DFT results

compound; symmetry; theory; direct absorption coefficient at 589 nm [per μm]; theoretical maximum power conversion efficiency of a 0.5 μm thick solar cell from direct absorption [%]
Ca6Si2NF; Fm-3m, #225; r2SCAN shifted to the HSE06 gap; 25; 22.1
Au3VTe4; P-43m, #215; r2SCAN+rVV10 shifted to the HSE06 gap; 43; 17.9
K2MnCl6; Fm-3m, #225; r2SCAN+U shifted to the HSE06 gap; 0.028; 12.1
skutterudite IrAs3; -; r2SCAN shifted to the HSE06 gap; 5.2; 22.1
IrAsTe; P213; r2SCAN shifted to the HSE06 gap; 4.6; 15.1
Cs2TlInBr6; Fm-3m, #225; r2SCAN+rVV10 shifted to the HSE06 gap; 0.00; 2.8
NaCl-type TlBr; -; r2SCAN+rVV10 shifted to the HSE06 gap; 0.00; 7.7
CrAsS; P213; r2SCAN shifted to the HSE06 gap; 0.00; 15.0
BiCu7O12; Im-3, #204; r2SCAN shifted to the HSE06 gap; 49; 21.4
K3BiSe3; P2_13, #198; r2SCAN shifted to the HSE06 gap + SOC; 0.00; 12.1
NaLiTlSb; F-43m; r2SCAN shifted to the HSE06 gap + SOC; 97; 2.0
MnRh2Te4; Fd-3m, #227; r2SCAN+rVV10 shifted to the HSE06 gap; 80; 15.2
RbPd2H; Fd-3m, #227; r2SCAN shifted to the HSE06 gap; 5.3; 19.8
Tl3NpF8; Pm-3m, #221; r2SCAN shifted to the HSE06 gap; 0.00; 13.5
Rb2Pb2O3; I2_13, #199; r2SCAN shifted to the HSE06 gap; 0.00; 10.4
AlCr5S8; F-43m; r2SCAN shifted to the HSE06 gap; 48; 22.9
GaMo4Te4S4; F-43m, #216; r2SCAN shifted to the HSE06 gap; 4.3; 19.7
NbCoGe; F-43m; r2SCAN shifted to the HSE06 gap; 6.5; 17.7
RuSe2; Pa-3; r2SCAN shifted to the HSE06 gap; 1.8; 19.8
spinel Y2CdSe4; Fd-3m; r2SCAN+rVV10 shifted to the HSE06 gap; 1.1; 21.2
AgBi5S8; F-43m, #216; r2SCAN shifted to the HSE06 gap + SOC; 20; 27.2
SmNiSb; F-43m; r2SCAN shifted to the HSE06 gap; 46; 5.9
Ra2GdOsO6; Fm-3m, #225; r2SCAN shifted to the HSE06 gap; 0.16; 7.5
Rb2AcNpO6; Fm-3m; r2SCAN shifted to the HSE06 gap + SOC; 0.00; 3.5
Rb4MgPu3O12; Im-3m; r2SCAN shifted to the HSE06 gap; 0.00; 14.6
AlMo4Se8; F-43m, #216; r2SCAN shifted to the HSE06 gap; 2.5; 21.9
LiCdSb; F-43m; r2SCAN+rVV10 shifted to the HSE06 gap; 15; 29.7
bixbyite In2O3; -; r2SCAN shifted to the HSE06 gap; 0.00; 2.2
K4CaU3S12; Im-3m, #229; r2SCAN+rVV10 shifted to the HSE06 gap; 34; 32.0
K3OI; Pm-3m, #221; r2SCAN+rVV10 shifted to the HSE06 gap; 0.00; 12.8
YAg3Co4O12; Im-3, #204; r2SCAN+U shifted to the HSE06 gap; 0.00; 7.6
PuNH; F-43m, #216; r2SCAN shifted to the HSE06 gap; 30; 14.6